Computed values

formula	space group	system	method	remark	result
CaLa2CrO6	R-3	W substituting for Cr, 1 in 4	DFT (r2SCAN)	-	spin polarisation of the electronic states near the Fermi level 100 %; net μ_spin per cell 8 μB; highest spin moment of any atom 2.298 μB
Ir2Cu3Al5	#12	Ag substitutional on Cu (Ag_Cu) (10-fold site), 1/12 substitution	mBEEF	doubtful: it includes the strain energy of another functional's geometry	ΔE_sub 0.52 eV
ZrTiSi4	#51	(100) facet, 7.2 Å thick film	r²SCAN+D3(BJ)	-	work function φ 4.36 eV
Sn2Sb2STe4	#164	Br substitutional on Te (Br_Te) (6-fold site), 1/16 substitution	r²SCAN+rVV10	-	lattice parameter along the a axis 4.321 Å; unit-cell edge length c 17.17 Å; mean dopant-site bond length (CN = 6) 3.209 Å; per-atom volume change ΔV/V_0 0.781 %
Sr5N2S2	#12	(010) facet, 7.3 Å thick film	DFT (LDA)	-	electron affinity (EA) 1.80 eV
Mn2Fe4CoNi2Pd3	#25	-	DFT (PBEsol)	-	mass density 9.263 g/cm^3; mean NN distance 2.518 Å; lattice parameter along the a axis 2.668 Å; lattice constant b 3.462 Å; unit-cell edge length c 16.09 Å; average distance between Ni and its 12 nearest neighbours 2.560 Å
Zr3TiTe8	#12	neutral missing Te atom (V_Te) (site 3 of 4), 24-atom simulation cell, with respect to the elemental phases	r²SCAN+SOC	doubtful: it includes the strain energy of another functional's geometry	E_form 2.90 eV
MnZn2O3	#9	neutral missing Zn atom (V_Zn) (site 2 of 2), 36-atom simulation cell, with respect to the elemental phases	DFT (r2SCAN)	-	E_form 3.42 eV
MgCd2Hg2S5	#44	(100) facet, 8.2 Å thick film	DFT (PBEsol)	-	computed band gap E_g 1.25 eV
YbBi2O4I	#123	N substitutional on O (N_O), 1/16 substitution	DFT (PBEsol)	doubtful: two programs disagree under PBEsol	ΔE_sub 4.54 eV
Ca2CrNbO6	#14	neutral missing Cr atom (V_Cr), 40-atom supercell	SOGGA	not the ground state	net μ_spin per cell 6.001 μB; highest spin moment of any atom 1.931 μB
ZrSi2	Cmcm	Fe substituting for Si (next to 2 Si and 6 Zr), 1 in 36	AM05	-	electronic DOS in a window of about ±0.4 eV centered on the Fermi energy 0.271 states/eV per atom; spin polarisation of the electronic states near the Fermi level -7.21 %; net μ_spin per cell 3.109 μB; highest spin moment of any atom 2.464 μB
TiWSi	Pnma	-	PET-OMAD-S (machine-learned potential)	-	atomic volume 15.0 Å³ per atom
CuSnSb2	#122	-	DFT (PBEsol)	-	C33 63.92 GPa; C44 11.09 GPa; ν (Hill average) 0.433
Nb2Ni3	#12	-	DFT (r2SCAN)	-	electronic DOS in a window of about ±0.4 eV centered on the Fermi energy 0.952 states/eV per atom
Ba2InO4	#139	(001) facet, 19.8 Å thick film	DFT (PBEsol)	-	electronic DOS in a window of about ±0.2 eV centered on the Fermi energy 1.212 states/eV per atom
C15 TaV2	Fd-3m	Mg substituting for Ta, 1 in 8	DFT (r2SCAN)	-	electronic DOS in a window of about ±0.4 eV centered on the Fermi energy 1.091 states/eV per atom
CaMg3Mo4O16	C2	-	DFT (PBEsol)	-	formation energy from the elements -2.42 eV/atom
RbVOI4	#12	-	DFT (LDA)	-	magnetic moment per atom 0.08 Bohr magnetons per atom
PdZnIn4	#123	-	PET-OMat-S (machine-learned potential)	-	polycrystalline shear modulus in the Voigt-Reuss-Hill approximation 19.17 GPa; VRH-averaged elastic modulus E 50.54 GPa; C11 73.42 GPa; C12 35.75 GPa; C13 33.80 GPa; C33 64.51 GPa
FrLuS2	R-3m	-	PET-MAD-S 1.6+D3(BJ) (machine-learned potential)	-	bulk modulus B_0 46 GPa
Co2AgAl	P3m1	-	PET-OMat-S (machine-learned potential)	-	formation energy from the elements 0.09 eV/atom
Zn4P6N12Se	#217	neutral missing N atom (V_N), 46-atom supercell	DFT (PBEsol)	-	net μ_spin per cell 1 μB; highest spin moment of any atom 0.114 μB
Zn2SnSiN4	#31	(110) facet, 8.4 Å thick film	TASK	-	ionization energy 4.59 eV